{"compound": "LaLuW3O12", "space_group": "Cc", "method": "PET-OMAD-S (machine-learned potential)", "transverse acoustic velocity vT in polycrystalline form [km/s]": 1.832, "Debye temperature (elastic) [K]": 249.8}
{"compound": "ordered Na0.75Li0.25S", "space_group": "C222", "method": "MACE-MPA-0 (machine-learned potential)", "transverse acoustic velocity vT in polycrystalline form [km/s]": 2.339, "Debye temperature (elastic) [K]": 262.7}
{"compound": "Ir10NiPd", "space_group": "I4/mmm", "method": "PET-OMat-S (machine-learned potential)", "transverse acoustic velocity vT in polycrystalline form [km/s]": 2.928, "Debye temperature (elastic) [K]": 398.9}
{"compound": "Ba3Ca3AsP5", "space_group": "R3", "method": "r2SCAN meta-GGA", "transverse acoustic velocity vT in polycrystalline form [km/s]": 2.783, "Debye temperature (elastic) [K]": 297.6}
{"compound": "ordered Ta0.5Nb1.5Ga", "space_group": "Amm2", "method": "PET-OMAD-S (machine-learned potential)", "transverse acoustic velocity vT in polycrystalline form [km/s]": 2.407, "Debye temperature (elastic) [K]": 313.9}
{"compound": "Sn2PbCdTe4", "space_group": "Cmmm", "method": "PET-OMAD-S (machine-learned potential)", "transverse acoustic velocity vT in polycrystalline form [km/s]": 1.661, "Debye temperature (elastic) [K]": 176.9}
{"compound": "TaV3Pt12", "space_group": "Fmm2", "method": "PET-OMAD-S (machine-learned potential)", "transverse acoustic velocity vT in polycrystalline form [km/s]": 2.277, "Debye temperature (elastic) [K]": 311.1}
{"compound": "Cu4In4Te3SeS4", "space_group": "P1", "method": "PET-OMat-S+D3(BJ) (machine-learned potential)", "transverse acoustic velocity vT in polycrystalline form [km/s]": 1.919, "Debye temperature (elastic) [K]": 221.4}
{"compound": "Y9Al3S2O", "space_group": "P-3m1", "method": "DFT (PBEsol)", "transverse acoustic velocity vT in polycrystalline form [km/s]": 3.141, "Debye temperature (elastic) [K]": 360.2}
{"compound": "AuAgCu2", "space_group": "Pmmm", "method": "DFT (PBEsol)", "transverse acoustic velocity vT in polycrystalline form [km/s]": 1.862, "Debye temperature (elastic) [K]": 258.4}
{"compound": "ZrTi3Fe2As3", "space_group": "Amm2", "method": "PET-OMat-S (machine-learned potential)", "transverse acoustic velocity vT in polycrystalline form [km/s]": 3.298, "Debye temperature (elastic) [K]": 440.2}
{"compound": "Cu4Cd2SiGeSe4Te4", "space_group": "P1", "method": "PET-MAD-S 1.6 (machine-learned potential)", "transverse acoustic velocity vT in polycrystalline form [km/s]": 1.941, "Debye temperature (elastic) [K]": 220.2}
{"compound": "Zn4SeS2Te", "space_group": "I-4", "method": "Stillinger-Weber (force field)", "transverse acoustic velocity vT in polycrystalline form [km/s]": 2.687, "Debye temperature (elastic) [K]": 315.6}
{"compound": "Nb4Cr4Sn", "space_group": "Imm2", "method": "PET-OMat-S (machine-learned potential)", "transverse acoustic velocity vT in polycrystalline form [km/s]": 2.630, "Debye temperature (elastic) [K]": 351.5}
{"compound": "WCoPt", "space_group": "Imm2", "method": "DFT (PBEsol)", "transverse acoustic velocity vT in polycrystalline form [km/s]": 2.754, "Debye temperature (elastic) [K]": 385.2}
{"compound": "La3Ag2NiGaSn2", "space_group": "Amm2", "method": "SevenNet-l3i5 (machine-learned potential)", "transverse acoustic velocity vT in polycrystalline form [km/s]": 1.447, "Debye temperature (elastic) [K]": 166.5}
{"compound": "Zn4SnGeSi2As8", "space_group": "P1", "method": "PET-OMat-S (machine-learned potential)", "transverse acoustic velocity vT in polycrystalline form [km/s]": 2.568, "Debye temperature (elastic) [K]": 295.7}
{"compound": "Cs2BaZnCdS4", "space_group": "Cm", "method": "PET-OMat-S (machine-learned potential)", "transverse acoustic velocity vT in polycrystalline form [km/s]": 1.564, "Debye temperature (elastic) [K]": 162.3}
{"compound": "Na2Li4W3O12", "space_group": "P-1", "method": "DFT (PBEsol)", "transverse acoustic velocity vT in polycrystalline form [km/s]": 1.570, "Debye temperature (elastic) [K]": 213.0}
{"compound": "Cu2I4BrCl", "space_group": "Pm", "method": "r2SCAN meta-GGA", "transverse acoustic velocity vT in polycrystalline form [km/s]": 1.381, "Debye temperature (elastic) [K]": 144.7}
{"compound": "Cu3AgZn2Zr2Se8", "space_group": "C2", "method": "PET-OMat-S (machine-learned potential)", "transverse acoustic velocity vT in polycrystalline form [km/s]": 1.583, "Debye temperature (elastic) [K]": 183.8}
{"compound": "Cr2InCl6", "space_group": "P-31m", "method": "DFT (PBEsol)", "transverse acoustic velocity vT in polycrystalline form [km/s]": 1.469, "Debye temperature (elastic) [K]": 167.6}
{"compound": "Al4SeS3Te2", "space_group": "Cm", "method": "r2SCAN meta-GGA", "transverse acoustic velocity vT in polycrystalline form [km/s]": 2.557, "Debye temperature (elastic) [K]": 282.3}
{"compound": "ScIn3Cr2O12", "space_group": "Amm2", "method": "PET-MAD-S 1.6 (machine-learned potential)", "transverse acoustic velocity vT in polycrystalline form [km/s]": 3.118, "Debye temperature (elastic) [K]": 454.8}
{"compound": "Ag2FeSnSe2S2", "space_group": "Pc", "method": "PET-OMat-S (machine-learned potential)", "remark": "not the ground state", "transverse acoustic velocity vT in polycrystalline form [km/s]": 1.664, "Debye temperature (elastic) [K]": 191.2}
{"compound": "Mn3Co2IrSi6", "space_group": "C2/m", "method": "r2SCAN meta-GGA", "transverse acoustic velocity vT in polycrystalline form [km/s]": 3.531, "Debye temperature (elastic) [K]": 531.5}
{"compound": "Ca4Ag3PdZn2", "space_group": "C2", "method": "PET-OMat-S (machine-learned potential)", "transverse acoustic velocity vT in polycrystalline form [km/s]": 1.852, "Debye temperature (elastic) [K]": 215.3}
{"compound": "Sc4Hf3ZrIr4Co4", "space_group": "P-43m", "method": "PET-OMat-S (machine-learned potential)", "transverse acoustic velocity vT in polycrystalline form [km/s]": 2.441, "Debye temperature (elastic) [K]": 318.2}
{"compound": "Ca4MgCdP2As2", "space_group": "Cm", "method": "PET-MAD-S 1.6 (machine-learned potential)", "transverse acoustic velocity vT in polycrystalline form [km/s]": 3.107, "Debye temperature (elastic) [K]": 352.6}
{"compound": "MgCdHgZnS4", "space_group": "I-4", "method": "MACE-MPA-0 (machine-learned potential)", "transverse acoustic velocity vT in polycrystalline form [km/s]": 2.070, "Debye temperature (elastic) [K]": 240.1}
{"compound": "Sr4Ca2Pt3Li3", "space_group": "P1", "method": "PET-OMat-S (machine-learned potential)", "transverse acoustic velocity vT in polycrystalline form [km/s]": 1.616, "Debye temperature (elastic) [K]": 169.7}
{"compound": "CdHg3Sn2Si2P8", "space_group": "C2", "method": "PET-MAD-S 1.6 (machine-learned potential)", "transverse acoustic velocity vT in polycrystalline form [km/s]": 2.387, "Debye temperature (elastic) [K]": 277.7}